Calculations on the 102 O atoms in indium zinc oxide (amorphous, 5 In per 1 Zn) (non-defective cell, melt-quench realization 6) with LAK on r²SCAN geometries (remark: such values missed their lab check; a learned potential made the glass) yield a mean size of the quadrupole coupling C_Q of ¹⁷O (over all) of 2.65 MHz, a mean size of the quadrupole coupling C_Q of ¹⁷O (over the 28 bonded to 3 metals) of 3.73 MHz and a mean size of the quadrupole coupling C_Q of ¹⁷O (over the 74 bonded to 4 metals) of 2.24 MHz.
With r²SCAN with semicore states, we obtain for the 108 O atoms in amorphous Ga2O3 (a-Ga2O3) (non-defective cell, melt-quench realization 6) (remark: such values missed their lab check; a learned potential made the glass) a mean size of the quadrupole coupling C_Q of ¹⁷O (over all) of 5.17 MHz, a mean size of the quadrupole coupling C_Q of ¹⁷O (over the 4 bonded to 2 metals) of 5.21 MHz, a mean size of the quadrupole coupling C_Q of ¹⁷O (over the 97 bonded to 3 metals) of 5.35 MHz and a mean size of the quadrupole coupling C_Q of ¹⁷O (over the 7 bonded to 4 metals) of 2.68 MHz.
Calculations on the 84 O atoms in indium zinc oxide (amorphous, 1 In per 2 Zn) (non-defective cell, melt-quench realization 7) with r²SCAN with semicore states (remark: such values missed their lab check; a learned potential made the glass) yield a mean size of the quadrupole coupling C_Q of ¹⁷O (over all) of 2.46 MHz, a mean size of the quadrupole coupling C_Q of ¹⁷O (over the 7 bonded to 3 metals) of 4.13 MHz, a mean size of the quadrupole coupling C_Q of ¹⁷O (over the 70 bonded to 4 metals) of 2.33 MHz and a mean size of the quadrupole coupling C_Q of ¹⁷O (over the 7 bonded to 5 metals) of 2.09 MHz.